Computed values

BaSrCd2Cr4O16 (space group P-4m2) by PET-MAD-S 1.6 (machine-learned potential) (remark: doubtful: the cell and its end members may not have kept one structure) -> energy of mixing from SrCdCr2O8 and BaCdCr2O8 in the I-4m2 structure 3.622 meV/atom
InMg$_3$O (space group Pm$\bar{3}$m) by hybrid DFT (HSE06) -> density of states within about 0.4 eV of the Fermi level 0.229 states/eV per atom